Calculated properties

crystal; case; theory; remark; ΔE_overall per atom removed [eV]
β-ZrF4(100); reaction Zr* + 4 F* + HI(g) → Zr vacancy + ZrF3I(g) + HF(g) at a top Zr atom (originally bonded to 6 F), 1.54 nm² cell; ωB97M-V//r2SCAN+rVV10; r2SCAN+rVV10 missed its lab check on which materials etch; 3.84